Simulation summary

Cu8Al(110) surface in I4/mmm, 10.8 Å thick film / TM / work function 4.54 eV
alpha′-CoFe, Ti substitutional on Co (Ti_Co), 1-in-16 replacement / PET-OMat-S (machine-learned potential) / substitution energy -0.24 eV